rhombohedral Li2TaNbO6 (space group R-3, rhombohedral), Sn_Ta, 1 in 4
functional: vdW-DF-C09
remark: doubtful: it includes the strain energy of another functional's geometry
ΔE_sub: 7.3 eV